| formula | symmetry | theory | result |
|---|---|---|---|
| ScCoSr2AsO3 | P4/nmm, tetragonal | r²SCAN | per-atom electron population of the occupied Co(3d) states 8.0; centroid of the occupied Co 3d PDOS (E_F = 0) -1.86 eV; per-atom electron population of the occupied Sc(3d) states 1.3; centroid of the occupied Sc 3d PDOS (E_F = 0) -4.60 eV; per-atom electron population of the occupied As(4s) states 1.7; centroid of the occupied As 4s PDOS (E_F = 0) -11.72 eV |
| chalcopyrite copper aluminium disulphide | - | r2SCAN shifted to the HSE06 gap | photon energy at which the direct absorption coefficient reaches 1 μm⁻¹ 3.35 eV; calculated onset–gap separation (E_onset − E_gap) 0.19 eV; photon energy at which the direct absorption coefficient reaches 10 μm⁻¹ 4.16 eV; optical absorption coefficient for vertical transitions at a wavelength of 589 nm 0.00 per μm; theoretical maximum power conversion efficiency of a 0.5 μm thick solar cell from direct absorption 2.1 % |
| VMnIrZn | F-43m | r²SCAN | unscreened free-electron (Drude) plasma energy 5.19 eV; lowest plasmon energy 15.45 eV; percentage of solar radiation absorbed by an opaque slab 43 %; visible light transmittance of a 10 nm film 22 %; average interband ε₂ between 800 and 2500 nm 29 |
| PdIrLa2P2O2 | P-4m2, tetragonal | r²SCAN | plasma frequency 3.82 eV; √⟨v_F²⟩ 4.53 ×10⁵ m/s; bulk resistivity × electron mean free path 18.5 ×10⁻¹⁶ Ω m²; smallest intraband plasma frequency 0.36 eV; largest intraband plasma frequency 4.67 eV; best-axis ρλ 12.3 ×10⁻¹⁶ Ω m² |